transition-state theory on r2SCAN+rVV10 gives (cyclopentadienyl)tris(dimethylamido)hafnium adsorbed on a full inhibitor layer of methanethiol (bound by MeSH → CH3S* + ½ H2; 6.3 per nm²) on clean Ru(0001) (1.57 nm² surface unit cell, gas-phase pressure of 10 Pa) (remark: not checked against measurements; with estimated vibrations) a log10 of the equilibrium site occupancy (fraction of sites) by the intact molecule at 250 °C, neglecting reactions of -9.4. r²SCAN predicts that an O atom (bonded to 4 In; 3.05 Å from the defect) at an O vacancy holding two H (charge 0; as two H on metals; the missing O was bonded to 3 In and 1 Zn; nearest metals In at 2.1 Å, In at 2.1 Å, In at 2.1 Å, In at 3.3 Å and In at 3.8 Å) in amorphous phase of In-Ga-Zn-O with 4:1:1 cation stoichiometry (remark: such values missed their lab check; a learned potential made the glass; includes a lasting rearrangement of the glass) has a ¹⁷O C_Q of -1.43 MHz and a η (EFG) of 0.39.